Within r2SCAN meta-GGA, an O atom (bonded to 2 In and 1 Zn; 2.77 Å from the defect) at an O vacancy holding one H (charge +1; as H on metal; the missing O was bonded to 2 In and 1 Ga; nearest metals Ga at 1.9 Å, In at 2.3 Å, In at 2.6 Å, Zn at 2.8 Å and In at 3.1 Å) in amorphous InGaZnO4 (cooled at 270 K/ps) (remark: not checked against measurements; a learned potential made the glass; without the cell's charged background, about 0.2 eV higher per unit of positive charge; with the core hole its sign may differ) is found to have an initial-state O 1s binding energy relative to the average for oxygen in the defect-free film of 0.32 eV and an initial-state O 1s core-level binding energy shift relative to the same atom in the defect-free structure of 0.34 eV.